With HSE, we obtain for β-USi2 (P6/mmm) (remark: doubtful: the cells may be in different spin or electronic states, so their differences needn't come from the stated change) a density of states within about 0.2 eV of the Fermi level of 0.427 states/eV per atom, a spin polarisation near the Fermi level of -19.26 % and a largest spin moment on one atom of 2.079 μB.
With HSE, we obtain for ZrAgAl (P-6m2, hexagonal) a density of states within about 0.2 eV of the Fermi level of 0.456 states/eV per atom and a mean Fermi velocity of 4.999 10⁵ m/s.
With vdW-DF-C09, we obtain for Mg4ZnGa (P4/mmm) a density of states within about 0.2 eV of the Fermi level of 0.375 states/eV per atom.
With r²SCAN, we obtain for the (100) facet of HfTi₂Ga₂ (P4/mbm, tetragonal) (14.4 Å slab) a density of states within about 0.2 eV of the Fermi level of 1.061 states/eV per atom.